DFT results

As₄CdGeSiZn (I4̄, tetragonal) / DFT (PBEsol) / conduction-band effective mass 0.03 m_e